Simulation summary

At the HSE06 ΔSCF on r2SCAN+rVV10 geometries level, a C atom (in C3H10N, which has no bond to the surface; bonded to 3 H and N) of reacted HNEtMe (turned into C3H10N (with H from the slab, with no bond to the surface)) on α-cristobalite SiO2(101) slab with single (Q3) silanols at a coverage of 4.9 nm⁻² (areal coverage of 0.61 per square nanometer) (remark: not checked against measurements; other products may be lower) shows a core-level C 1s binding-energy shift (relative to C bonded to 3 H and N in gaseous HNEtMe) of 1.17 eV.

According to PBEsol ΔSCF on r2SCAN+rVV10 geometries, a C atom (bonded to 3 H and C; one of 4 alike) of intact adsorbed Si(OEt)4 on HfO2(-111) (monoclinic, hydroxylated, 2.3 terminal OH nm⁻² + 2.3 bridging OH nm⁻²) (areal coverage of 0.76 per square nanometer) (remark: not checked against measurements) has a core-level C 1s binding-energy shift (relative to C bonded to 3 H and C in gaseous Si(OEt)4) of -0.75 eV.

According to r2SCAN ΔSCF on r2SCAN+rVV10 geometries, a C atom (in C6H16HfN2; bonded to 2 H, N and C; one of 2 alike) of the adsorbed product of the step O-H* + O-Hf(NEtMe)3* → (O)2Hf(NEtMe)2* + HNEtMe (earlier: Hf(NEtMe)4 binds at O-H and loses NEtMe as HNEtMe) on Si(100)-(2×1), with one OH and one H on each dimer, and every OH on the same side of the row (coverage 0.85 per nm²) (remark: not checked against measurements; the product may have lower forms) has a ΔBE(C 1s) vs. gas-phase TEMAHf (reference C bonded to 2 H, N and C) of -0.54 eV, an initial-state part of the C 1s shift (relative to C bonded to 2 H, N and C in gaseous Hf(NEtMe)4) of 0.46 eV and a final-state (screening) part of the C 1s shift (relative to C bonded to 2 H, N and C in gaseous Hf(NEtMe)4) of -1.00 eV.

At the PBEsol ΔSCF on r2SCAN+rVV10 geometries level, a C atom (in C6H6Mo; bonded to H, 2 C and Mo; one of 6 alike) of reacted Mo(C6H6)2 (split into C6H6Mo (on O and Ru) and C6H6 (with no bond to the surface)) on (2×2)-O/Ru(0001) (0.25 ML, hcp hollow) (areal coverage of 0.99 per square nanometer) (remark: not checked against measurements; other products may be lower) shows a core-level C 1s binding-energy shift (relative to C bonded to H, 2 C and Mo in gaseous Mo(C6H6)2, after adding the adsorbate-free surface's work function) of -0.16 eV.

According to PBEsol ΔSCF on r2SCAN+rVV10 geometries, a C atom (bonded to 3 H and C; one of 3 alike) of intact adsorbed GaEt3 on bare Mo(110) (coverage 0.89 per nm²) (remark: not checked against measurements; at best metastable, as a reacted form is lower) has a C 1s core-level shift vs. C bonded to 3 H and C in gaseous TEGa (adsorbate-free surface work function added) of -1.04 eV.

At the HSE06 ΔSCF on r2SCAN+rVV10 geometries level, a C atom (bonded to 3 H and Al; one of 2 alike) of intact adsorbed AlHMe2 on OH-terminated amorphous Al2O3 (7.2 OH nm⁻²) (areal coverage of 0.90 per square nanometer) (remark: not checked against measurements; one small patch, and a learned potential made the glass; the surface is metastable, as it has a lower form; a bond of the surface opens) shows a core-level C 1s binding-energy shift (relative to C bonded to 3 H and Al in gaseous AlHMe2) of -1.42 eV.